Calculated properties

Calculations on F at the Te position (F_Te) in rhombohedral Bi2Te3 (on the 3a site with 6 Bi neighbours at a mean 3.27 Å) with r²SCAN+rVV10 yield a distance between F and its nearest neighbor Bi in the +1 charge state of 2.50 Å, a fluorine displacement from the lattice site in the +1 charge state of 1.22 Å, a distance between F and its nearest neighbor Bi in the -1 charge state of 2.53 Å and a fluorine displacement from the lattice site in the -1 charge state of 1.34 Å.